(101) surface of α-cristobalite SiO2 with a single-silanol density of 4.9 nm⁻², C atom (in C9H16HfN2; bonded to H, 2 C and Hf; one of 5 alike) of the adsorbed product of the step O-Hf(C5H5)(NMe2)2* + H → O-Hf(C5H5)(NMe2)(NMeCH2)* + H2 (earlier: HfCp(NMe2)3 binds at O-H and loses NMe2 as HNMe2), coverage 0.61 per nm²; r2SCAN+rVV10 (remark: the product may have lower forms); bond length d(C-H): 1.08 Å; bonded C–C distance: 1.42 Å; bond length d(C-Hf): 2.49 Å; height along the surface normal, measured from the adsorbate-free slab's topmost heavy atom: 2.7 Å